Computed values

r²SCAN+rVV10 run on rhombohedral AlIn3PSb3 (R3m, rhombohedral) (remark: doubtful: it includes the strain energy of another functional's geometry) finished: E_form = -0.2 eV atom⁻¹
DFT (r2SCAN) run on trigonal Ge3SeTe2 (P3m1, trigonal) finished: volume = 26 Å3/atom
DFT (PBEsol) run on cubic MgRhScZn (F-43m, cubic) (remark: without LO-TO splitting) finished: maximum zone-center phonon frequency (no LO-TO splitting) = 281 cm-1
DFT (r2SCAN) run on hexagonal Co5Si3 (P63/mcm, hexagonal), aluminum-for-cobalt substitution (8-fold site), 1 out of 20 finished: substitutional energy = 0.5 eV
r²SCAN+SOC run on In2Ga8P5Sb5 (Cm), neutral Ga vacancy (site 8 of 8), 40-atom cell, from the pure elements (remark: doubtful: it includes the strain energy of another functional's geometry) finished: defect formation enthalpy ΔH_f = 1.7 eV
DFT (PBEsol) run on monoclinic Ag15Pt19Zn2 (Cm, monoclinic), middle dopant–dopant configuration finished: electronic density of states near the Fermi level (within about 0.4 eV) = 0.709 states/eV per atom
hybrid DFT (HSE06) run on MgZn3S3Se (P3m1), (11-20) surface, 3.9 Å film finished: surface formation energy = 0.4 J/m^2
DFT (PBEsol) run on tetragonal CuGa2PtY (P4/nmm, tetragonal), palladium-for-platinum substitution, 1 out of 6 (remark: doubtful: it relaxed to a cell whose proportions differ from the given one's by over 8%) finished: substitutional energy = 0.4 eV
HSE03 run on hexagonal AlMg6Zn (P-6m2, hexagonal), mercury-for-aluminum substitution, 1 out of 6 finished: electronic density of states near the Fermi level (within about 0.4 eV) = 0.323 states/eV per atom
rev-vdW-DF2 run on D019 Ir3W, platinum-for-tungsten substitution, 1 out of 6 finished: electronic density of states near the Fermi level (within about 0.4 eV) = 0.690 states/eV per atom
r²SCAN-L run on orthorhombic As2NbRh (Pnma, orthorhombic) finished: electronic density of states near the Fermi level (within about 0.4 eV) = 0.501 states/eV per atom
TASK run on hexagonal AuGeHf4N2 (P-6m2, hexagonal) finished: electronic density of states near the Fermi level (within about 0.4 eV) = 0.343 states/eV per atom
DFT (r2SCAN) run on rhombohedral Ag3Au3In5Pd3Sn (R3, rhombohedral) finished: electronic density of states near the Fermi level (within about 0.4 eV) = 0.354 states/eV per atom
DFT (PBEsol) run on PbCdSn2Se4 (P-1), Al substituting for Pb, 1 in 4 finished: substitutional energy = 0.2 eV
DFT (r2SCAN) run on BaAuIn2Si (I4mm), neutral Si-on-Au antisite, 25-atom cell finished: largest displacement of a host atom = 0.082 Å
MACE-MPA-0 (machine-learned potential) run on tetragonal Ag7Ba2Mg (P-4m2, tetragonal), neutral magnesium-on-silver antisite (site 5 of 5), 30 atoms per supercell, pure elements as reference finished: defect formation enthalpy ΔH_f = 0.2 eV